At the RPBE ΔSCF on r²SCAN+rVV10 geometries level, a surface Ta atom (bonded to H and 10 Ta, and to F of the adsorbate; level with the adsorbate-free surface's top heavy atom) beside reacted HF (split into F (on Ta) and H (on Ta)) on bare Ta(110) (coverage 0.81 per nm²) (remark: its lab check passed, but had no case like this; other products may be lower) shows a Ta 4f7/2 binding energy (referenced to the Fermi level, calibrated to one measured line) of 22.19 eV and a ΔBE(Ta 4f7/2) vs. the substrate peak of 0.62 eV. At the RPBE ΔSCF on r²SCAN+rVV10 geometries level, a surface Ta atom (bonded to 3 N, and to O and 2 C of the adsorbate; 0.1 Å above the adsorbate-free surface's top heavy atom) beside reacted Mo(CO)6 (split into C5MoO5 (on Ta) and CO (on Ta)) on bare θ-TaN(0001), ending in Ta (coverage 1.12 × 10¹⁴ cm⁻²) (remark: its lab check passed, but had no case like this; the surface is metastable, as it has a lower form; its calibration, in a metal, may not carry over; other products may be lower) shows a Ta 4f7/2 binding energy (referenced to the Fermi level, calibrated to one measured line) of 23.44 eV. According to HSE06 ΔSCF on r²SCAN+rVV10 geometries, a Ta atom (bonded to 5 Cl, and to N of the surface) of intact adsorbed TaCl5 on beta-Si$_{3}$N$_{4}$ (0001) (clean surface) (coverage 0.67 × 10¹⁴ cm⁻²) (remark: its lab check passed, but had no case like this; the surface is metastable, as it has a lower form; partly dissociated, with a bond stretched by over 18%; its calibration, in a metal, may not carry over; less sure, as electrons probably drifted into a level that the hole pulls down; less sure for a transition metal in a compound) has a Ta 4f7/2 binding energy (referenced to the vacuum level of the adsorbate-free surface, calibrated to one measured line) of 32.40 eV. According to r²SCAN ΔSCF on r²SCAN+rVV10 geometries, a surface Ta atom (bonded to 6 O; 3.8 Å below the adsorbate-free surface's top heavy atom) beside intact adsorbed HfCl4 on amorphous Ta$_{2}$O$_{5}$ bearing 4.7 OH groups per square nanometer (coverage 0.79 × 10¹⁴ cm⁻²) (remark: its lab check passed, but had no case like this; one small patch, and a learned potential made the glass; the surface is metastable, as it has a lower form; its calibration, in a metal, may not carry over; less sure for a transition metal in a compound) has a Ta 4f7/2 binding energy (referenced to the vacuum level of the adsorbate-free surface, calibrated to one measured line) of 30.98 eV.